Calculated properties

With DFT (PBEsol), we obtain for the point defect P_{S} (site 4 of 4) in MoS4Se2Te2W3 (#156) (1/16 substitution) (remark: doubtful: it includes the strain energy of another functional's geometry) a substitution energy of 1.27 eV. With DFT-LDA, we obtain for Ag substituting for Ir in Y2IrPd3Ga4 (P-4m2) (1 in 4) (remark: doubtful: it includes the strain energy of another functional's geometry) a substitution energy of 0.90 eV. With r2SCAN meta-GGA, we obtain for Br5CdClRbSb (#1) an elastic Debye temperature of 114.1 K. With r2SCAN meta-GGA, we obtain for N substituting for O (site 8 of 8) in Al2TaNbO8 (Cm) (12.5% N) (remark: doubtful) a calculated widest gap near the Fermi level of 1.975 eV. Calculations on the neutral point defect B_{Mn} in B4MnTa (#191) (48-site supercell) with DFT-LDA (remark: doubtful) yield a net spin moment of the cell of 2.333 μB. Calculations on the point defect Hg_{Al} (site 2 of 2) in Al4Ga3N7 (#12) (1/16 substitution) with DFT (PBEsol) yield a substitution energy of 7.97 eV. Calculations on the neutral point defect Sc_{Au} in AgAuPdSc (#119) (32-site supercell) with BEEF-vdW yield a density of states within about 0.4 eV of the Fermi level of 0.491 states/eV per atom. With WC, we obtain for Hf3AlP (Cmcm) a density of states within about 0.4 eV of the Fermi level of 0.648 states/eV per atom. With SevenNet-0 (machine-learned potential), we obtain for the (10-10) surface of α-UO3 (P-3m1) (19.5 Å film) a surface energy of 0.41 J/m². Calculations on the point defect As_{Sn} in A15 SnTa3 (1/8 substitution) with r2SCAN meta-GGA yield a substitution energy of -0.50 eV. Calculations on the point defect Sn_{Al} (site 3 of 7) in Al7GaSb8 (#156) (1/21 substitution) with DFT (PBEsol) (remark: doubtful) yield a calculated widest gap near the Fermi level of 0.330 eV. Calculations on the point defect Ge_{Si} in Hf6NiSi2 (#189) (1/6 substitution) with PET-MAD-S 1.6 (machine-learned potential) yield a substitution energy of 0.04 eV. Calculations on a freestanding sheet of Sb2S3 (antimony trisulfide) (#11) (2-layer-thick film) with r²SCAN+rVV10 yield a mean electron mass of 0.28 electron masses. With MGGAC, we obtain for the point defect Ir_{Co} in CoGa4Ru2Sc (#166) (1/4 substitution) a density of states within about 0.4 eV of the Fermi level of 0.361 states/eV per atom. Calculations on the Au3CuMg2 (010) surface (#65) (slab thickness = 20.2 Å) with MS-B86bl yield a density of states within about 0.2 eV of the Fermi level of 0.279 states/eV per atom. With HSE12s, we obtain for the CoPdV2 (110) surface (#123) (slab thickness = 3.7 Å) a calculated band gap of 0.00 eV. With DFT-LDA, we obtain for the point defect Si_{In} (6-fold site) in orthorhombic barium indate (1/8 substitution) (remark: doubtful: it includes the strain energy of another functional's geometry) a substitution energy of -2.32 eV. Calculations on a neutral N interstitial in ZrPd2Si2 (I4/mmm) (25-atom cell, from the pure elements) with DFT (PBEsol) yield a defect formation energy of 0.42 eV. With r²SCAN+D4, we obtain for the neutral point defect Al_{i} in Al2Ga5InN8 (#115) (32 atoms per supercell, pure elements as reference) a defect formation energy of 6.14 eV. Calculations on the point defect Mo_{Ge} in rutile germanium dioxide (#136) (1/8 substitution) with mBEEF (remark: doubtful: it includes the strain energy of another functional's geometry) yield a substitution energy of 0.12 eV. With OFR2, we obtain for CrW (#74) a density of states within about 0.2 eV of the Fermi level of 0.585 states/eV per atom and a mean Fermi velocity of 5.341 10⁵ m/s. With LAK, we obtain for Se substituting for S in TiS (P63/mmc) (1 in 18) a density of states within about 0.4 eV of the Fermi level of 0.612 states/eV per atom. Calculations on the (101) surface of Nb3B2 (P4/mbm) (7.2 Å film) with r²SCAN+SOC (remark: doubtful: it includes the strain energy of another functional's geometry) yield a surface energy of 3.43 J/m². With r2SCAN meta-GGA, we obtain for the neutral point defect Vac_{Ga} in Al3As2GaP2 (#160) (32-site supercell) (remark: doubtful: the moment doesn't fit the electron count, so bands are partly filled on this k-mesh) a calculated widest gap near the Fermi level of 1.254 eV and a calculated gap between filled and empty levels of 0.000 eV. With r²SCAN+SOC, we obtain for the Au7Ca3Pd2 (100) surface (#12) (slab thickness = 13.5 Å) a work function of 3.86 eV. With BEEF-vdW, we obtain for a (001) film of Au5Ag6Ga (about 12 Å thick ({110} on the underlying tetragonal axes)) a work function of 4.80 eV. With MACE-MPA-0 (machine-learned potential), we obtain for Cu3Ge2La (#194) a volume of 17.6 Å³ per atom. Calculations on the neutral point defect P_{i} in P2PdRb2 (#63) (30-site supercell) with RS-DDH yield a calculated widest gap near the Fermi level of 1.179 eV, a calculated gap between filled and empty levels of 1.179 eV, a net spin moment of the cell of 1 μB and a largest spin moment on one atom of 0.217 μB. With DFT-LDA, we obtain for GeScTe3 (#11) a volume of 28.0 Å³ per atom. With PBEsol+D3(BJ), we obtain for a sheet of GaSeF (Pnnm) (2 layers) a calculated smallest direct gap of 2.942 eV. Calculations on the point defect Pb_{Pd} in PdSe2 (palladium diselenide) (#205) (1/8 substitution) with HISS yield a density of states within about 0.4 eV of the Fermi level of 0.410 states/eV per atom. Calculations on the point defect Pb_{Cu} in CuS3ScSn (#11) (1/6 substitution) with HSE06 hybrid DFT (remark: doubtful: a label or description may not fit the structure that was computed) yield a substitution energy of 1.78 eV.